Simulation summary

formula & space group & system & theory & remark & result & experiment \\
\hline
MgGeSb₂ & No. 33 & -1% (001) biaxial strain & PBEsol & doubtful: the gap is so narrow that the bands may be inverted & hole effective mass (harmonic mean over directions) 0.103 m₀ & - \\
ordered Hf₀.₅Zr₀.₅SiO₄ & No. 25 & - & PBEsol & - & calculated energy band gap 2.86 eV & - \\
SbFeO₃ & No. 161 & collinear AFM, moments changing sign from one (0001) plane to the next & LDA & - & largest single-site spin moment (m_max) 3.320 μB & - \\
GaScCu₂O₄ & No. 164 & - & rSCAN & - & calculated energy band gap 1.22 eV & - \\
scandium trichloride (ScCl₃) & No. 148 & +1.5% (0001) biaxial strain & PBE+D3(BJ) & - & lattice parameter along the a axis 6.447 Å; c-axis length 17.62 Å; density ρ 2.377 g/cm3; ⟨dNN⟩ 2.498 Å; shortest Sc–neighbor distance in the first coordination shell 2.498 Å; longest Sc–X distance (X = first-shell neighbor) 2.499 Å & unstrained ScCl3 (R-3): density 2.38 g/cm³; unstrained ScCl3 (α-TiCl3 type, R-3): a = 6.38, c = 17.78 Å (X-ray diffraction) \\
ZnCd₄Mg₂S₇ & No. 166 & -2% (0001) biaxial strain & PBE & - & lattice parameter along the a axis 3.715 Å; c-axis length 66.26 Å; density ρ 4.958 g/cm3; ⟨dNN⟩ 2.642 Å; shortest Cd–neighbor distance in the first coordination shell 2.702 Å; longest Cd–X distance (X = first-shell neighbor) 2.723 Å & - \\
RuZrN₂ & No. 166 & uniaxial strain ∥ [11-20]: +1.5% & SevenNet-0+D3(BJ) (machine-learned potential) & - & strain energy 0.309 meV/atom; uniaxial stress (tension positive) 0.746 GPa & - \\
ordered PbS₀.₅Se₀.₅ & No. 166 & - & PBE & - & bulk modulus B0 50 GPa & - \\